Relaxed structures from a DFT study of (CH3)3CNH adsorbed on Al-terminated Al3Ta(110) precovered with 17.2 Al per nm²

They can include metastable forms and reference structures, such as a clean host or a free molecule. Learned potentials proposed many of the starting structures, and made any amorphous part.

A slab (Al90C4H10NTa18), relaxed in rev-vdW-DF2 with the first 48 atoms held:
123
Lattice="10.8783 0 0 -2.7196 12.8247 0 0 0 27.5" pbc="T T F"
Al 1.36 2.138 6
Al 4.079 2.138 6
Al 6.799 2.138 6
Al 9.518 2.138 6
Al -1.36 6.412 6
Al 1.36 6.412 6
Al 4.079 6.412 6
Al 6.799 6.412 6
Al -1.36 10.687 6
Al 1.36 10.687 6
Al 4.079 10.687 6
Al 6.799 10.687 6
Al 0 0 7.36
Ta 2.72 0 7.36
Al 5.439 0 7.36
Ta 8.159 0 7.36
Ta 0 4.275 7.36
Al 2.72 4.275 7.36
Ta 5.439 4.275 7.36
Al 8.159 4.275 7.36
Al 0 8.55 7.36
Ta 2.72 8.55 7.36
Al 5.439 8.55 7.36
Ta 8.159 8.55 7.36
Al 1.36 2.138 8.72
Al 4.079 2.138 8.72
Al 6.799 2.138 8.72
Al 9.518 2.138 8.72
Al -1.36 6.412 8.72
Al 1.36 6.412 8.72
Al 4.079 6.412 8.72
Al 6.799 6.412 8.72
Al -1.36 10.687 8.72
Al 1.36 10.687 8.72
Al 4.079 10.687 8.72
Al 6.799 10.687 8.72
Ta 0 0 10.079
Al 2.72 0 10.079
Ta 5.439 0 10.079
Al 8.159 0 10.079
Al 0 4.275 10.079
Ta 2.72 4.275 10.079
Al 5.439 4.275 10.079
Ta 8.159 4.275 10.079
Ta 0 8.55 10.079
Al 2.72 8.55 10.079
Ta 5.439 8.55 10.079
Al 8.159 8.55 10.079
Al 1.361 2.139 11.44
Al 4.079 2.139 11.44
Al 6.797 2.132 11.433
Al 9.521 2.132 11.436
Al -1.353 6.417 11.43
Al 1.358 6.416 11.445
Al 4.082 6.416 11.444
Al 6.793 6.418 11.43
Al -1.359 10.685 11.445
Al 1.359 10.687 11.439
Al 4.08 10.686 11.439
Al 6.8 10.684 11.443
Ta 2.719 0.001 12.736
Ta -0.002 4.276 12.743
Ta 5.442 4.275 12.742
Ta 2.72 8.556 12.738
Ta 5.44 12.822 12.736
Ta 8.16 8.536 12.761
Al 2.72 4.29 12.948
Al 8.159 4.278 12.854
Al -2.716 12.813 12.936
Al 2.717 12.817 12.934
Al 0.005 8.563 12.954
Al 5.435 8.561 12.953
Al 6.802 6.408 14.142
Al 9.516 6.407 14.139
Al 1.363 2.143 14.164
Al 4.076 2.143 14.167
Al 6.791 2.117 14.152
Al 9.527 2.118 14.155
Al 1.356 6.435 14.183
Al 4.085 6.436 14.178
Al -1.36 10.69 14.183
Al 1.361 10.703 14.17
Al 4.079 10.7 14.173
Al 6.801 10.687 14.18
Al 2.717 0.025 15.556
Al 8.16 0.024 15.559
Al 8.159 4.183 15.563
Al 0.025 4.283 15.572
Al 5.415 4.284 15.571
Al 8.161 8.533 15.582
Al 2.724 8.588 15.557
Al 0 0.051 15.843
Al 5.436 0.053 15.843
Al 2.718 4.292 15.866
Al 0.013 8.625 15.929
Al 5.433 8.631 15.931
Al -1.248 6.402 16.919
Al 6.693 6.406 16.919
Al 1.359 2.161 16.99
Al 4.074 2.157 16.991
Al 6.805 2.186 16.974
Al 9.51 2.186 16.97
Al 1.384 6.457 16.984
Al 4.06 6.46 16.979
Al -1.366 10.765 16.983
Al 1.369 10.759 16.995
Al 4.073 10.763 16.998
Al 6.808 10.769 16.983
N 8.161 5.963 18.19
H 8.161 4.928 18.25
H 7.264 8.382 19.116
H 9.05 8.385 19.112
C 8.162 6.457 19.623
C 8.159 7.983 19.623
H -0.547 6.303 19.831
H 5.994 6.293 19.835
H 6.886 4.816 20.29
H 9.447 4.821 20.286
C 6.909 5.917 20.32
C 9.419 5.922 20.318
H 8.16 8.362 20.655
H 6.892 6.231 21.375
H 9.436 6.235 21.372

A slab (Al90C4H10NTa18), relaxed in rev-vdW-DF2 with the first 48 atoms held:
123
Lattice="10.8783 0 0 -2.7196 12.8247 0 0 0 27.5" pbc="T T F"
Al 1.36 2.138 6
Al 4.079 2.138 6
Al 6.799 2.138 6
Al 9.518 2.138 6
Al -1.36 6.412 6
Al 1.36 6.412 6
Al 4.079 6.412 6
Al 6.799 6.412 6
Al -1.36 10.687 6
Al 1.36 10.687 6
Al 4.079 10.687 6
Al 6.799 10.687 6
Al 0 0 7.36
Ta 2.72 0 7.36
Al 5.439 0 7.36
Ta 8.159 0 7.36
Ta 0 4.275 7.36
Al 2.72 4.275 7.36
Ta 5.439 4.275 7.36
Al 8.159 4.275 7.36
Al 0 8.55 7.36
Ta 2.72 8.55 7.36
Al 5.439 8.55 7.36
Ta 8.159 8.55 7.36
Al 1.36 2.138 8.72
Al 4.079 2.138 8.72
Al 6.799 2.138 8.72
Al 9.518 2.138 8.72
Al -1.36 6.412 8.72
Al 1.36 6.412 8.72
Al 4.079 6.412 8.72
Al 6.799 6.412 8.72
Al -1.36 10.687 8.72
Al 1.36 10.687 8.72
Al 4.079 10.687 8.72
Al 6.799 10.687 8.72
Ta 0 0 10.079
Al 2.72 0 10.079
Ta 5.439 0 10.079
Al 8.159 0 10.079
Al 0 4.275 10.079
Ta 2.72 4.275 10.079
Al 5.439 4.275 10.079
Ta 8.159 4.275 10.079
Ta 0 8.55 10.079
Al 2.72 8.55 10.079
Ta 5.439 8.55 10.079
Al 8.159 8.55 10.079
Al 1.359 2.141 11.443
Al 4.079 2.138 11.439
Al 6.8 2.138 11.44
Al 9.518 2.14 11.445
Al 1.366 6.407 11.43
Al 4.077 6.409 11.444
Al 6.8 6.409 11.446
Al 9.512 6.407 11.43
Al -1.362 10.692 11.436
Al 1.361 10.692 11.433
Al 4.08 10.686 11.44
Al 6.798 10.686 11.44
Ta 2.718 0.002 12.736
Ta 5.439 4.269 12.738
Ta 2.716 8.549 12.742
Ta 8.161 8.549 12.743
Ta 5.44 12.823 12.736
Ta -0.001 4.288 12.761
Al -0.003 0.011 12.936
Al 5.442 0.008 12.934
Al 0 8.546 12.855
Al 5.438 8.534 12.948
Al 2.724 4.263 12.953
Al 8.154 4.261 12.954
Al -1.357 6.417 14.139
Al 1.357 6.416 14.142
Al 1.358 2.137 14.18
Al 4.079 2.125 14.173
Al 6.798 2.121 14.17
Al 9.519 2.134 14.183
Al 4.074 6.388 14.178
Al 6.803 6.389 14.184
Al -1.368 10.706 14.156
Al 1.368 10.707 14.152
Al 4.082 10.681 14.167
Al 6.796 10.681 14.164
Al 5.435 4.235 15.557
Al -0.002 4.29 15.581
Al 2.745 8.54 15.571
Al 8.134 8.541 15.572
Al 0 8.64 15.564
Al -0.001 12.799 15.559
Al 5.442 12.799 15.556
Al 2.723 12.771 15.843
Al 8.159 12.772 15.842
Al 2.727 4.192 15.931
Al 8.146 4.199 15.928
Al 5.441 8.532 15.866
Al 1.466 6.416 16.919
Al 9.408 6.422 16.919
Al 1.351 2.053 16.983
Al 4.087 2.06 16.998
Al 6.79 2.065 16.995
Al 9.525 2.059 16.983
Al 4.1 6.363 16.978
Al 6.775 6.367 16.984
Al -1.351 10.637 16.97
Al 1.354 10.636 16.974
Al 4.085 10.666 16.991
Al 6.8 10.663 16.99
N -0.001 6.855 18.192
H 0.001 7.891 18.257
H -0.908 4.436 19.109
H 0.878 4.426 19.105
C -0.012 4.829 19.617
C -0.003 6.356 19.624
H 2.166 6.5 19.834
H 8.708 6.526 19.833
C -1.255 6.897 20.322
C 1.255 6.883 20.322
H -1.274 7.998 20.297
H 1.287 7.984 20.295
H -0.012 4.447 20.649
H -1.275 6.578 21.374
H 1.269 6.565 21.375

A slab (Al90C4H10NTa18), relaxed in rev-vdW-DF2 with the first 48 atoms held:
123
Lattice="10.8783 0 0 -2.7196 12.8247 0 0 0 27.5" pbc="T T F"
Al 1.36 2.138 6
Al 4.079 2.138 6
Al 6.799 2.138 6
Al 9.518 2.138 6
Al -1.36 6.412 6
Al 1.36 6.412 6
Al 4.079 6.412 6
Al 6.799 6.412 6
Al -1.36 10.687 6
Al 1.36 10.687 6
Al 4.079 10.687 6
Al 6.799 10.687 6
Al 0 0 7.36
Ta 2.72 0 7.36
Al 5.439 0 7.36
Ta 8.159 0 7.36
Ta 0 4.275 7.36
Al 2.72 4.275 7.36
Ta 5.439 4.275 7.36
Al 8.159 4.275 7.36
Al 0 8.55 7.36
Ta 2.72 8.55 7.36
Al 5.439 8.55 7.36
Ta 8.159 8.55 7.36
Al 1.36 2.138 8.72
Al 4.079 2.138 8.72
Al 6.799 2.138 8.72
Al 9.518 2.138 8.72
Al -1.36 6.412 8.72
Al 1.36 6.412 8.72
Al 4.079 6.412 8.72
Al 6.799 6.412 8.72
Al -1.36 10.687 8.72
Al 1.36 10.687 8.72
Al 4.079 10.687 8.72
Al 6.799 10.687 8.72
Ta 0 0 10.079
Al 2.72 0 10.079
Ta 5.439 0 10.079
Al 8.159 0 10.079
Al 0 4.275 10.079
Ta 2.72 4.275 10.079
Al 5.439 4.275 10.079
Ta 8.159 4.275 10.079
Ta 0 8.55 10.079
Al 2.72 8.55 10.079
Ta 5.439 8.55 10.079
Al 8.159 8.55 10.079
Al 1.36 2.135 11.436
Al 4.08 2.135 11.439
Al 6.799 2.136 11.436
Al 9.518 2.136 11.435
Al 1.361 6.41 11.44
Al 4.08 6.413 11.441
Al 6.798 6.413 11.44
Al 9.517 6.41 11.439
Al -1.364 10.688 11.428
Al 1.364 10.687 11.427
Al 4.078 10.687 11.447
Al 6.799 10.688 11.445
Ta 8.159 0.002 12.731
Ta 0.001 4.268 12.734
Ta 5.438 4.27 12.738
Ta 0.001 12.814 12.733
Ta 2.714 8.547 12.753
Ta 8.162 8.547 12.754
Al 2.721 4.264 12.933
Al 8.157 4.261 12.93
Al 0 8.545 12.905
Al 2.723 12.823 12.937
Al 8.156 12.821 12.938
Al 5.438 8.552 12.959
Al -1.352 10.688 14.142
Al 1.353 10.685 14.134
Al 1.359 2.129 14.161
Al 4.086 2.135 14.168
Al 6.8 2.134 14.165
Al 9.516 2.128 14.164
Al 1.366 6.382 14.167
Al 4.078 6.401 14.17
Al 6.792 6.394 14.168
Al 9.513 6.379 14.167
Al 4.074 10.694 14.187
Al 6.805 10.691 14.181
Al 2.732 0.009 15.499
Al 8.172 -0.001 15.548
Al 0.002 4.233 15.549
Al 5.438 4.269 15.562
Al 2.736 8.51 15.586
Al 8.118 8.481 15.582
Al -0.005 8.414 15.705
Al 2.726 4.245 15.833
Al 8.152 4.237 15.831
Al 5.464 0.035 15.861
Al 5.426 8.52 15.913
Al -2.716 12.811 15.875
Al -1.484 10.602 16.904
Al 1.487 10.672 16.897
Al 1.367 2.114 16.977
Al 4.083 2.137 16.984
Al 6.809 2.14 16.992
Al 9.527 2.121 16.985
Al 1.357 6.335 16.965
Al 9.511 6.328 16.975
Al 4.07 6.372 16.995
Al 6.796 6.364 16.993
Al 4.109 10.718 16.984
Al 6.762 10.7 16.982
N 0 10.919 18.194
H -0.04 11.953 18.259
H -0.498 8.383 19.11
H 1.259 8.681 19.15
C 0.3 8.928 19.638
C 0.044 10.43 19.63
H -2.121 10.205 19.811
H 2.149 10.964 19.867
C -1.296 10.746 20.3
C 1.179 11.171 20.345
H -1.519 11.824 20.25
H 1.013 12.261 20.324
H 0.341 8.555 20.672
H -1.272 10.45 21.36
H 1.237 10.855 21.397
